Relaxed structures from a DFT study of Mn on Al's site at the Al core of the 90° Shockley partial in AlAs (F-43m)

They can include metastable forms and reference structures, such as a clean host or a free molecule. Learned potentials proposed many of the starting structures, and made any amorphous part.

The defect in the dipole's cell (Al287As288Mn, charge -1, net moment 5 μB), relaxed in r2SCAN:
576
Lattice="19.6482 -19.728 0.0167 22.0094 19.728 -0.0284 0 0 16.0645" pbc="T T T"
Al 22.73 -16.024 0.011
As 15.681 -13.557 0.011
Al 18.008 -12.732 0.011
As 10.993 -10.255 0.024
As 17.98 -10.27 0.009
Al 20.303 -9.449 0.006
As 20.345 -6.986 0.007
As 27.23 -7.002 0.003
Al 22.662 -6.159 0.003
Al 29.539 -6.22 0.023
Al 8.602 -6.076 0.022
Al 15.719 -6.144 0.001
As 36.274 -3.8 -0.007
As 22.801 -3.695 0
As 29.607 -3.75 0.019
As 8.476 -3.648 0.028
Al 3.811 -2.864 0.011
Al 18.213 -2.875 0.001
As 18.584 -0.43 -0.006
Al 1.098 0.415 0.013
Al 7.913 0.442 0.027
As 35.471 2.834 0.01
As 21.197 2.873 -0.005
Al 16.677 3.743 -0.003
Al 23.523 3.714 -0.007
Al 37.799 3.71 -0.014
As 30.654 6.125 0.04
As 16.752 6.189 0.006
As 23.634 6.171 -0.001
Al 19.046 6.996 0
Al 25.963 6.991 0.005
Al 32.991 6.988 0.005
As 12.154 9.417 -0.01
As 19.065 9.449 0.007
As 25.997 9.451 0.002
Al 14.455 10.21 0.028
Al 21.365 10.281 -0.003
Al 28.324 10.286 0.014
As 21.321 12.741 -0.007
As 28.299 12.742 -0.003
Al 16.719 13.478 -0.002
Al 23.63 13.569 -0.01
As 23.504 16.027 -0.023
Al 18.881 16.827 -0.022
As 3.429 -0.415 0.069
Al 30.636 3.644 0.1
As 14.429 12.659 0.075
Al 31.922 -3.021 0.231
Al 13.954 0.583 0.24
As 32.475 -0.611 0.743
Al 11.604 0.579 1.314
As 34.776 -0.617 1.751
As 12.336 -3.613 1.903
As 28.853 -0.472 1.943
Al 24.374 0.431 1.935
As 10.967 2.924 1.916
As 16.974 -16.844 2.014
Al 19.29 -16.015 2.018
As 19.173 -13.558 2.016
As 26.059 -13.516 1.993
Al 14.481 -12.756 2.021
Al 21.486 -12.737 2.014
As 14.479 -10.278 2.016
As 21.452 -10.277 2.012
As 28.336 -10.277 1.997
Al 30.651 -9.53 2.009
Al 9.834 -9.373 2.035
Al 16.815 -9.445 2.019
Al 23.758 -9.447 2.011
As 30.643 -7.093 2.016
As 16.862 -6.979 2.023
As 23.792 -6.989 2.009
As 9.855 -6.887 2.018
Al 19.197 -6.159 2.017
Al 26.1 -6.185 2.007
Al 12.226 -6.053 1.978
As 5.008 -3.665 2.038
As 19.342 -3.697 2.02
As 26.202 -3.721 2.001
Al 35.149 -3.05 2.018
Al 14.716 -2.85 2.014
Al 21.676 -2.86 2.004
Al 28.506 -2.933 2.017
Al 7.343 -2.798 2.041
As 22.028 -0.409 1.986
Al 17.533 0.398 2.031
Al 39.317 0.432 1.97
As 4.219 2.87 1.999
As 17.766 2.862 2.005
As 24.697 2.88 1.991
Al 34.198 3.595 2.021
Al 20.065 3.7 2.007
Al 27.061 3.688 2.002
Al 6.48 3.765 1.965
Al 13.23 3.78 1.966
As 34.149 6.09 2.004
As 13.294 6.221 2.002
As 20.177 6.16 2.009
As 27.144 6.156 2.009
Al 8.713 7.008 1.955
Al 15.6 6.978 2.013
Al 22.484 6.999 2.008
As 15.611 9.425 2.032
As 22.52 9.46 2.008
As 29.52 9.457 2.022
Al 17.905 10.247 2.015
Al 24.838 10.293 2.008
As 17.865 12.702 2.017
As 24.808 12.755 2.002
Al 20.155 13.545 2.003
Al 27.132 13.602 2.002
As 20.032 16.004 1.988
Al 22.321 16.848 1.985
As 21.982 19.303 1.985
Al 32.933 -6.313 2.124
As 15.264 -0.439 2.059
Al 4.642 0.421 2.054
Al 29.489 6.975 2.051
As 7.011 -0.339 2.167
As 31.765 2.788 2.154
As 32.891 -3.875 2.266
Al 31.081 0.417 2.476
As 11.786 -0.393 3.653
Al 11.243 -2.781 3.914
As 38.109 -0.426 3.919
Al 27.705 0.42 3.899
Al 35.735 0.42 3.889
Al 9.866 3.777 3.939
As 20.438 -16.853 4.024
Al 22.742 -16.026 4.027
As 15.678 -13.566 4.023
As 22.628 -13.568 4.022
Al 18.007 -12.74 4.023
Al 24.926 -12.74 4.016
As 10.994 -10.268 4.035
As 17.983 -10.279 4.021
As 24.884 -10.288 4.017
Al 20.304 -9.455 4.02
Al 27.188 -9.497 4.008
Al 13.326 -9.408 4.026
As 27.187 -7.055 4.015
As 20.349 -6.994 4.018
As 13.355 -6.934 4.013
Al 29.501 -6.343 4.024
Al 22.662 -6.161 4.015
Al 15.708 -6.127 4.035
Al 8.695 -5.992 4.027
As 29.495 -3.921 4.008
As 36.28 -3.777 4.049
As 22.796 -3.701 4.011
As 8.722 -3.481 4.027
Al 3.781 -2.874 4.03
Al 18.206 -2.858 4.033
Al 25.11 -2.877 4.006
As 3.434 -0.421 4.017
As 25.406 -0.42 3.976
Al 1.119 0.421 3.999
Al 14.079 0.379 4.027
Al 20.919 0.421 4.027
As 28.215 2.844 4.033
As 14.322 2.856 3.962
As 21.211 2.875 4.011
As 35.449 2.862 4.009
As 7.561 3.015 3.992
Al 16.617 3.678 4.004
Al 23.537 3.713 4.003
Al 37.794 3.702 3.987
As 16.72 6.14 4.019
As 9.854 6.226 3.958
As 23.65 6.177 4.011
Al 12.153 7.005 4.005
Al 19.021 6.966 4.015
Al 25.979 7.008 4.014
Al 32.992 6.972 4.019
As 12.148 9.445 4.016
As 19.052 9.425 4.019
As 26.025 9.479 4.012
Al 14.462 10.199 4.047
Al 21.353 10.266 4.015
Al 28.358 10.332 4.02
As 21.312 12.727 4.011
As 28.365 12.816 4.006
Al 16.719 13.493 4.033
Al 23.62 13.558 4.006
As 23.485 16.015 3.999
Al 18.877 16.848 3.987
As 15.841 -3.664 4.056
As 18.582 -0.412 4.078
Al 30.622 3.635 4.15
As 30.649 6.116 4.083
As 14.446 12.637 4.091
Al 31.704 -3.045 4.268
Al 8.037 0.609 4.257
As 31.191 -0.624 4.801
Al 10.363 0.589 5.366
As 28.88 -0.618 5.78
As 34.804 -0.482 5.928
Al 39.297 0.419 5.937
As 10.974 2.928 5.929
As 16.954 -16.855 6.025
Al 19.278 -16.027 6.03
As 19.165 -13.568 6.032
As 26.06 -13.526 6.036
Al 14.517 -12.725 6.035
Al 21.48 -12.746 6.031
As 14.5 -10.261 6.028
As 21.445 -10.286 6.029
As 28.337 -10.279 6.017
Al 23.75 -9.457 6.022
Al 30.647 -9.511 6.043
Al 9.835 -9.39 6.043
Al 16.832 -9.442 6.031
As 16.881 -6.984 6.028
As 23.778 -7.002 6.025
As 9.846 -6.901 6.038
Al 19.212 -6.162 6.028
Al 26.086 -6.215 6.024
Al 12.2 -6.058 6.025
As 26.164 -3.761 6.022
As 5.009 -3.697 6.024
As 19.361 -3.705 6.027
As 12.257 -3.572 6.034
Al 28.471 -3.039 6.005
Al 21.69 -2.865 6.024
Al 35.123 -2.948 6.038
Al 7.334 -2.811 6.02
As 22.044 -0.416 6.027
Al 24.358 0.443 6.004
As 4.215 2.873 6.023
As 17.744 2.861 6.018
As 24.682 2.891 6.019
Al 13.261 3.714 5.977
Al 20.057 3.69 6.015
Al 27.033 3.711 6.018
Al 6.49 3.751 6.027
As 13.287 6.171 6
As 20.172 6.154 6.022
As 27.135 6.174 6.029
As 34.197 6.165 6.027
Al 8.715 7 5.978
Al 15.589 6.961 6.029
Al 22.483 6.989 6.018
As 22.519 9.452 6.021
As 29.514 9.472 6.036
Al 17.905 10.231 6.028
Al 24.837 10.281 6.02
As 17.874 12.684 6.029
As 24.802 12.742 6.013
Al 20.156 13.55 6.016
Al 27.125 13.577 6.009
As 20.03 16.013 6
Al 22.321 16.855 6.003
As 21.996 19.314 5.974
As 30.641 -7.07 6.053
Al 32.941 -6.306 6.111
Al 14.671 -2.801 6.065
As 6.747 -0.411 6.098
Al 4.475 0.41 6.061
Al 17.372 0.411 6.07
Al 34.274 3.703 6.052
Al 29.477 6.996 6.066
As 15.607 9.411 6.052
As 32.907 -3.863 6.197
As 14.988 -0.351 6.18
As 31.942 2.837 6.174
Al 32.593 0.458 6.489
As 10.223 -0.405 7.676
Al 10.846 -2.786 7.94
Al 27.945 0.425 7.915
Al 35.958 0.399 7.889
Al 9.882 3.758 7.945
As 20.43 -16.856 8.04
Al 22.733 -16.026 8.043
As 15.683 -13.564 8.044
As 22.631 -13.563 8.039
Al 18.01 -12.736 8.043
Al 24.921 -12.701 8.029
As 17.984 -10.275 8.042
As 24.896 -10.25 8.031
Al 20.306 -9.452 8.039
Al 27.208 -9.458 8.024
Al 13.331 -9.423 8.035
As 13.374 -6.953 8.014
As 20.351 -6.99 8.039
As 27.23 -7.001 8.034
Al 22.666 -6.159 8.036
Al 15.725 -6.149 8.034
As 36.271 -3.801 8.026
As 15.864 -3.693 8.03
As 22.809 -3.695 8.033
Al 3.82 -2.863 8.044
Al 18.22 -2.872 8.033
Al 25.126 -2.862 8.024
As 18.584 -0.428 8.025
As 25.566 -0.414 7.953
As 38.257 -0.437 7.975
Al 1.098 0.415 8.045
Al 20.9 0.422 8.013
As 35.47 2.833 8.042
As 7.624 2.876 8.009
As 21.198 2.875 8.027
As 28.245 2.865 8.005
As 14.4 3.007 8.014
Al 16.683 3.748 8.03
Al 23.525 3.716 8.025
Al 37.799 3.706 8.019
As 9.851 6.205 7.98
As 16.753 6.193 8.039
As 23.637 6.175 8.031
Al 12.158 6.972 8.009
Al 19.048 6.998 8.033
Al 25.966 6.995 8.038
Al 32.991 6.983 8.038
As 12.153 9.415 8.021
As 19.067 9.451 8.039
As 26.002 9.457 8.034
Al 21.366 10.282 8.029
Al 28.331 10.29 8.046
As 21.323 12.742 8.025
As 28.303 12.753 8.029
Al 16.717 13.477 8.031
Al 23.633 13.569 8.022
As 23.512 16.028 8.01
Al 18.877 16.827 8.011
As 10.992 -10.258 8.057
Al 29.539 -6.22 8.055
Al 8.62 -6.116 8.053
As 29.606 -3.75 8.051
As 8.52 -3.662 8.053
As 3.432 -0.417 8.101
Al 7.929 0.397 8.066
Al 30.636 3.643 8.132
As 30.653 6.124 8.072
Al 14.454 10.208 8.061
As 14.428 12.657 8.107
Al 31.921 -3.022 8.263
Al 13.972 0.605 8.283
As 32.474 -0.612 8.776
Al 11.648 0.594 9.402
As 34.775 -0.618 9.784
As 12.266 -3.571 9.889
As 10.965 2.928 9.948
As 16.974 -16.846 10.046
Al 19.29 -16.016 10.049
As 19.174 -13.56 10.049
As 26.061 -13.523 10.019
Al 21.487 -12.738 10.045
As 14.482 -10.285 10.045
As 21.454 -10.278 10.044
As 28.335 -10.276 10.027
Al 30.651 -9.53 10.041
Al 16.818 -9.45 10.049
Al 23.759 -9.447 10.042
As 30.643 -7.094 10.048
As 23.793 -6.99 10.042
Al 19.202 -6.162 10.046
Al 26.101 -6.185 10.039
Al 12.203 -6.054 9.992
As 19.353 -3.699 10.045
As 26.204 -3.721 10.035
Al 21.684 -2.86 10.034
Al 14.711 -2.823 10.021
As 28.853 -0.472 9.975
As 22.03 -0.408 10.017
Al 24.376 0.432 9.966
Al 39.316 0.431 10.001
As 4.223 2.869 10.03
As 17.768 2.865 10.039
As 24.698 2.881 10.024
Al 20.067 3.702 10.04
Al 27.062 3.689 10.035
Al 6.487 3.755 9.992
Al 13.232 3.784 10.003
As 34.149 6.089 10.037
As 13.293 6.224 10.037
As 20.179 6.162 10.041
As 27.144 6.157 10.042
Al 8.711 7.009 9.985
Al 15.601 6.979 10.047
Al 22.486 7 10.041
As 22.523 9.463 10.04
Al 17.905 10.247 10.048
Al 24.841 10.294 10.042
As 17.865 12.703 10.049
As 24.812 12.758 10.034
Al 20.155 13.545 10.035
Al 27.137 13.6 10.042
As 20.031 16.004 10.018
Al 22.32 16.848 10.014
As 21.98 19.302 10.015
Al 14.483 -12.761 10.052
Al 9.834 -9.385 10.071
As 16.867 -6.983 10.052
As 9.847 -6.896 10.062
As 5.033 -3.665 10.062
Al 35.147 -3.05 10.051
Al 28.507 -2.933 10.05
Al 7.37 -2.792 10.107
As 15.271 -0.424 10.097
Al 4.643 0.42 10.085
Al 17.544 0.402 10.065
Al 34.197 3.594 10.054
Al 29.489 6.974 10.084
As 15.611 9.425 10.064
As 29.518 9.458 10.056
Al 32.933 -6.314 10.156
As 7.02 -0.342 10.207
As 31.765 2.787 10.187
As 32.89 -3.875 10.299
Al 31.081 0.417 10.509
As 11.78 -0.383 11.721
Al 27.705 0.42 11.931
Al 35.736 0.42 11.921
Al 24.926 -12.74 12.043
As 24.884 -10.287 12.047
Al 27.188 -9.497 12.04
Al 13.325 -9.402 12.043
As 27.187 -7.055 12.048
As 13.351 -6.925 12.022
Al 22.663 -6.161 12.047
As 29.495 -3.921 12.042
As 22.796 -3.701 12.043
Al 18.206 -2.858 12.047
Al 25.11 -2.877 12.038
Al 11.242 -2.773 11.985
As 3.432 -0.42 12.044
As 25.406 -0.42 12.009
As 38.11 -0.425 11.951
Al 1.118 0.421 12.027
As 14.323 2.857 11.996
As 21.212 2.875 12.044
As 35.45 2.862 12.042
As 7.556 3.022 12.027
Al 16.618 3.678 12.039
Al 23.538 3.713 12.036
Al 37.795 3.702 12.02
Al 9.86 3.785 11.973
As 9.852 6.234 11.987
As 23.651 6.177 12.043
Al 12.152 7.008 12.04
Al 19.022 6.967 12.048
Al 25.979 7.008 12.047
As 12.148 9.448 12.049
As 26.026 9.479 12.046
Al 21.353 10.267 12.048
As 21.313 12.727 12.042
As 28.365 12.817 12.046
Al 23.621 13.559 12.039
As 23.488 16.016 12.023
Al 18.877 16.848 12.018
As 20.438 -16.853 12.055
Al 22.742 -16.025 12.057
As 15.679 -13.566 12.056
As 22.628 -13.568 12.053
Al 18.007 -12.739 12.055
As 10.994 -10.266 12.072
As 17.983 -10.279 12.054
Al 20.305 -9.455 12.052
As 20.349 -6.995 12.051
Al 29.502 -6.343 12.056
Al 15.706 -6.125 12.056
Al 8.695 -5.989 12.081
As 36.28 -3.776 12.081
As 15.841 -3.662 12.054
As 8.724 -3.479 12.089
Al 3.785 -2.873 12.057
As 18.587 -0.413 12.11
Al 14.081 0.379 12.074
Al 20.922 0.421 12.058
As 28.215 2.844 12.065
As 16.721 6.141 12.052
As 30.649 6.117 12.115
Al 32.992 6.974 12.053
As 19.053 9.425 12.051
Al 14.462 10.2 12.08
Al 28.358 10.334 12.058
As 14.447 12.638 12.123
Al 16.72 13.493 12.065
Al 30.622 3.636 12.182
Al 31.704 -3.045 12.302
Al 8.039 0.618 12.3
As 31.191 -0.624 12.834
Al 10.349 0.616 13.438
As 28.879 -0.618 13.812
As 28.337 -10.277 14.05
Al 12.216 -6.034 14.044
As 12.313 -3.584 14.032
Al 28.469 -3.039 14.038
As 34.805 -0.481 13.96
Al 24.357 0.442 14.036
Al 39.299 0.42 13.969
As 10.974 2.956 13.957
Al 13.264 3.72 14.012
Al 20.056 3.689 14.047
As 13.291 6.176 14.033
Al 8.715 7.003 14.011
As 24.8 12.741 14.046
Al 20.157 13.55 14.048
Al 27.122 13.581 14.049
As 20.033 16.014 14.03
Al 22.323 16.855 14.032
As 21.998 19.315 14.005
As 16.955 -16.854 14.057
Al 19.278 -16.026 14.063
As 19.165 -13.566 14.065
As 26.057 -13.514 14.066
Al 14.516 -12.718 14.065
Al 21.48 -12.745 14.063
As 14.495 -10.252 14.053
As 21.445 -10.285 14.062
Al 23.75 -9.458 14.054
Al 30.647 -9.509 14.076
Al 9.835 -9.374 14.079
Al 16.829 -9.437 14.06
As 30.641 -7.068 14.086
As 16.875 -6.978 14.055
As 23.777 -7.003 14.058
As 9.853 -6.887 14.083
Al 32.942 -6.304 14.143
Al 19.206 -6.16 14.057
Al 26.086 -6.215 14.058
As 26.162 -3.761 14.055
As 4.992 -3.694 14.051
As 19.352 -3.702 14.053
Al 21.684 -2.865 14.054
Al 35.124 -2.947 14.07
Al 7.317 -2.809 14.091
Al 14.676 -2.822 14.072
As 6.735 -0.402 14.129
As 22.044 -0.417 14.06
Al 4.47 0.412 14.09
Al 17.373 0.407 14.103
As 4.208 2.876 14.055
As 17.744 2.858 14.051
As 24.682 2.891 14.051
Al 27.033 3.712 14.051
Al 34.274 3.705 14.085
Al 6.479 3.765 14.057
As 20.171 6.153 14.054
As 27.135 6.174 14.061
As 34.197 6.167 14.06
Al 15.591 6.964 14.062
Al 22.482 6.989 14.051
Al 29.477 6.998 14.098
As 15.608 9.414 14.085
As 22.517 9.451 14.053
As 29.516 9.474 14.071
Al 17.906 10.233 14.06
Al 24.835 10.28 14.053
As 17.875 12.685 14.061
As 32.908 -3.862 14.23
As 15 -0.366 14.211
As 31.943 2.838 14.206
Al 32.594 0.459 14.521
As 10.144 -0.384 15.693
Al 27.943 0.425 15.948
Al 35.96 0.4 15.921
As 13.373 -6.951 16.043
Mn 10.877 -2.787 16
As 25.564 -0.415 15.985
As 38.26 -0.436 16.007
Al 20.898 0.421 16.046
As 7.608 2.911 16.041
As 28.245 2.865 16.037
As 14.398 2.992 16.045
Al 9.878 3.761 15.981
As 9.851 6.21 16.014
Al 12.158 6.974 16.042
As 20.428 -16.855 16.073
As 22.63 -13.561 16.072
Al 24.92 -12.698 16.063
As 24.896 -10.248 16.065
Al 27.208 -9.459 16.058
Al 13.331 -9.415 16.065
As 15.864 -3.691 16.061
Al 25.12 -2.863 16.057
